rhombohedral Cr₄SbSe₈ in R-3m, neutral V_Se center (3-fold site), 26-atom supercell, referenced to the pure elements by PBEsol → formation energy 1.37 eV
tetragonal TaPd₆Te in P4/mmm, neutral V_Pd center (next to 8 Pd and 4 Te), 32-atom supercell, referenced to the pure elements by r2SCAN-L (remark: doubtful: it includes the strain energy of another functional's geometry) → formation energy 0.35 eV
cubic AgAl (001) surface in Fd-3m, film 10.0 angstroms in thickness by r2SCAN → surface energy γ 1.10 J/m^2
hexagonal La₂O₂S by HSE06@PBE → calculated E_g^dir 4.782 eV
tetragonal Ta₂MoPd (110) surface in P4/mmm, film 6.9 angstroms in thickness by HSEsol → calculated band gap E_g 0.00 eV
cubic Cr₂Ru in Fd-3m, neutral V_Cr center, Ru-rich limit, 24-atom supercell by r2SCAN+SOC (remark: doubtful: it includes the strain energy of another functional's geometry) → formation energy 1.83 eV
orthorhombic ordered CdS₀.₆Se₀.₂Te₀.₂ (010) surface in Imm2, film 8.5 angstroms in thickness by LDA (remark: doubtful: it includes the strain energy of another functional's geometry) → surface energy γ 0.43 J/m^2
tetragonal Mn₂NiAl₃ (110) surface in P4/mmm, film 3.9 angstroms in thickness by WC → work function Φ 4.24 eV
rhombohedral TlTaF₆ in R-3 by HSE06 → calculated largest energy gap near the Fermi level 5.949 eV, calculated HOMO-LUMO gap 5.949 eV
cubic Ba₂HfMoO₆ in Fm-3m, K_Ba center, site fraction 1/8 by mBEEF (remark: doubtful: it includes the strain energy of another functional's geometry) → substitutional energy 2.10 eV
trigonal ordered Na₀.₅Li₀.₅BeAs (11-20) surface in P-3m1, film 9.5 angstroms in thickness by TASK → calculated band gap E_g 2.16 eV
cubic NaAg₃TiTe₄ in P-43m by r2SCAN+rVV10 → calculated largest energy gap near the Fermi level 1.250 eV, calculated HOMO-LUMO gap 1.250 eV
MgFe6P4 in P-6m2 by LDA → near-Fermi-level density of states (DOS, window half-width ≈ 0.4 eV) 1.054 states/eV per atom
Fe3C-type Pt₃Si, Cu_Pt center (site 2 of 2), site fraction 1/24 by r2SCAN+rVV10 → near-Fermi-level density of states (DOS, window half-width ≈ 0.4 eV) 0.301 states/eV per atom
monoclinic ordered In₀.₇₅Al₀.₂₅N in Pc, P_N center (site 4 of 4), site fraction 1/16 by r2SCANh → calculated largest energy gap near the Fermi level 1.250 eV, calculated HOMO-LUMO gap 1.250 eV
tetragonal LaIr₂GeP (100) surface in P4/nmm, film 4.1 angstroms in thickness by r2SCAN+SOC → work function Φ 3.86 eV